DFT results

Crystal	Symmetry	System	Theory	Remark	Result
TiRuCoAl intermetallic	F$\bar{4}$3m	(110)-oriented surface, 6.3 Å thick film	r²SCAN+rVV10	doubtful: the k-mesh, or the interpolation on it, may be too coarse	DOS within ~0.2 eV of E$_F$ 0.732 states/eV per atom
uranium antimonide (USb$_2$)	P4/nmm	Sb$_\text{i}$[0], calculated in a cell of 24 atoms	DFT (PBEsol)	-	DOS within ~0.4 eV of E$_F$ 2.101 states/eV per atom; DOS spin polarization near E$_F$ -0.40 %; total spin magnetic moment of the cell 0.555 Bohr magnetons; highest spin magnetic moment among all atomic sites 1.874 Bohr magnetons
Hf$_2$TaS$_3$Se$_3$	R3	two-dimensional (2D) nanosheet, number of layers: 2	HSEsol+SOC	doubtful	work function 5.01 eV
In$_3$NP$_2$	Cm	-	r2SCAN meta-GGA	-	unit cell dimension a 17.01 Å; lattice constant b 3.956 Å; c lattice constant 8.009 Å
yttrium gold oxide (YAuO$_2$)	P6$_3$/mmc	(10$\bar{1}$0)-oriented surface, 6.1 Å thick film	DFT-LDA	-	IP 5.78 eV
Ru$_6$IrAg intermetallic	P4/mmm	Ru$_\text{Ag}$[0], calculated in a cell of 32 atoms	r2SCAN meta-GGA	-	mean outward relaxation of the nearest neighbours around the defect -0.052 Å; maximum change in position of a host atom 0.058 Å
Mg$_7$In$_2$Ga$_2$ intermetallic	C2/m	-	WC	doubtful: it includes the strain energy of another functional's geometry	E$_f$ -0.08 eV/atom
hafnium iridium gallium germanide (Hf$_3$Ir$_3$GaGe$_2$)	P$\bar{6}$2m	(10$\bar{1}$0)-oriented surface, 16.9 Å thick film	DFT (PBEsol)	-	DOS within ~0.2 eV of E$_F$ 0.474 states/eV per atom
magnesium cadmium zinc oxide (MgCdZn$_2$O$_4$)	Amm2	Mn$_\text{Zn}$, 1-in-8 replacement	r2SCAN meta-GGA	-	unit cell dimension a 3.333 Å; lattice constant b 7.872 Å; c lattice constant 8.269 Å; ⟨d⟩ from the doped site to its 4 NNs 2.043 Å; per-atom volume change ΔV/V$_0$ 0.500 %
YPt$_2$Al$_3$ intermetallic	P$\bar{3}$m1	-	r2SCAN meta-GGA	doubtful	DOS within ~0.4 eV of E$_F$ 0.353 states/eV per atom
CaY$_4$Pt$_5$ intermetallic	-	(101)-cut slab, approx. thickness: 10 Å, orientation: {510} (parent cubic basis), substitution: Au for outermost Pt	HSE06 hybrid DFT	-	work function 3.56 eV
In$_2$GaBP$_4$	Pmm2	-	r²SCANh	doubtful: it includes the strain energy of another functional's geometry	Ga$_3$BP$_4$–In$_3$BP$_4$ mixing energy (Pmm2 endmembers as reference) 37.51 meV/atom
HfSTe	P2/m	sheet, 2 layers	PET-MAD-S 1.6+D3(BJ) (machine-learned potential)	-	cleavage energy 0.40 J/m2
K$_2$V$_2$H$_3$FCl$_4$	Fmmm	-	N12	doubtful: it includes the strain energy of another functional's geometry	KVF$_2$Cl$_2$–KVH$_2$Cl$_2$ mixing energy (P4/mmm endmembers as reference) 3.310 meV/atom
InGa$_4$P$_3$As$_2$	I$\bar{4}$m2	-	HSE06 hybrid DFT	-	theoretical maximum gap around the Fermi energy 1.678 eV; theoretical HOMO-LUMO energy gap ΔE$_{HL}$ 1.678 eV
InGa$_7$Te$_4$S$_4$	P3m1	-	GAM	-	theoretical HOMO-LUMO energy gap ΔE$_{HL}$ 0.000 eV
V2P	Pnma	Mo substituting for V (13-fold site), 1 in 16	rMS-RPBEl	-	DOS within ~0.4 eV of E$_F$ 0.769 states/eV per atom
Hf$_3$ZrS$_3$Se$_5$	P1	Br$_\text{Se}$ (site 1 of 5), 1-in-10 replacement	DFT (PBEsol)	doubtful	total spin magnetic moment of the cell 0.000 Bohr magnetons; highest spin magnetic moment among all atomic sites 0.000 Bohr magnetons
ZrMn$_6$AlIn$_5$ intermetallic	P$\bar{6}$m2	-	PET-OMat-S (machine-learned potential)	-	bulk elastic modulus 70 GPa
magnesium indium manganese sulfide (Mg$_2$In$_3$MnS$_8$)	R$\bar{3}$m	-	PBEsol+DMFT	-	largest long-lived d-shell local moment in the paramagnetic state 4.006 Bohr magnetons; highest instantaneous on-site magnetic moment of the d electrons 4.125 Bohr magnetons
barium calcium technetium oxide (Ba$_2$CaTcO$_6$)	I4/m	-	DFT-LDA	-	theoretical energy gap 0.00 eV
cubic Rb3Bi	Fm-3m	(110) surface, 6.3 Å film	HISS+SOC	doubtful: the gap is so narrow that the bands may be crossed or inverted	theoretical E$_g$^dir 0.043 eV
Mg2Rh4SnGe	P4/mmm	neutral Ge-on-Mg antisite (14-fold site), 32-atom cell	AM05	-	DOS within ~0.4 eV of E$_F$ 0.506 states/eV per atom
beta-Mn-type Mo$_3$Al$_2$C	-	-	WC	-	DOS within ~0.4 eV of E$_F$ 0.676 states/eV per atom